First-principles data

| Crystal | Space group | Case | Method | Remark | Seebeck coefficient α for a doping density of 1e+18/cm³ at 900 K [μV K⁻¹] | Seebeck coefficient α for a doping density of 1e+19/cm³ at 900 K [μV K⁻¹] | Seebeck coefficient α for a doping density of 1e+20/cm³ at 900 K [μV K⁻¹] | Seebeck coefficient α for a doping density of 1e+21/cm³ at 900 K [μV K⁻¹] |
|---|---|---|---|---|---|---|---|---|
| Bi2HfMgO6 | R3, rhombohedral | p-type conduction | HSE06 with spin–orbit coupling | - | 862 | 663 | 464 | 265 |
| B2InNbO6 | Pmn2_1, orthorhombic | conduction electrons | HSE06 with spin–orbit coupling | - | -685 | -488 | -299 | -149 |
| Zn2Sn3O8 | C2/m | holes | r2SCAN with spin–orbit coupling | - | 849 | 650 | 452 | 256 |
| Ba3O13V4 | C2/c, monoclinic | conduction electrons | HSE06 with spin–orbit coupling | The electrons are so heavy that they may hop rather than move in bands, which the calculation assumes | -764 | -565 | -366 | -158 |